crystal, case, functional, remark, shortest P-Ru distance [Å], Bader charge of the P solute [e], "expansion normal to the boundary, relative to the clean one [Å]"
RuAl (CsCl structure) Σ3 (111)[1-10] STGB containing P substituted for Al, 1.62 solutes per nm² of boundary, r2SCAN, -, 2.32, -0.28, 0.00
P at the Σ7 (21-30)[0001] STGB of Ru (hcp), "replacing Ru, 1.64 solute atoms per nm²", r2SCAN, the solute changed the boundary's structure, 2.31, -0.31, -0.11